Simulation summary

Sn2AuCo (space group #164) was studied in DFT (PBEsol) (remark: without LO-TO splitting), where its highest zone-center phonon frequency equals 230 cm-1. Sn2ScLiO6 (space group #146) was studied in DFT (PBEsol) (remark: without LO-TO splitting), where its highest zone-center phonon frequency equals 671 cm-1. Be2GeSiAs4 (space group #82) was studied in PET-OMat-S (machine-learned potential) (remark: without LO-TO splitting), where its highest zone-center phonon frequency equals 550 cm-1. Within PET-OMat-S (machine-learned potential), Al6Ru5 (space group #71) (remark: without LO-TO splitting) is found to have a highest zone-center phonon frequency of 349 cm-1. Within HSE06+D3, alpha-krypton difluoride (space group #139) (remark: without LO-TO splitting) is found to have a highest zone-center phonon frequency of 532 cm-1. Within MACE-MPA-0 (machine-learned potential), Sr12Ag2TlIn (space group Cmmm) (remark: without LO-TO splitting) is found to have a highest zone-center phonon frequency of 107 cm-1. Within SevenNet-l3i5 (machine-learned potential), Mo2NbC2 (space group #166) (remark: without LO-TO splitting) is found to have a highest zone-center phonon frequency of 602 cm-1. Ti2SbBi (space group #166) was studied in DFT (PBEsol) (remark: without LO-TO splitting), where its highest zone-center phonon frequency equals 249 cm-1.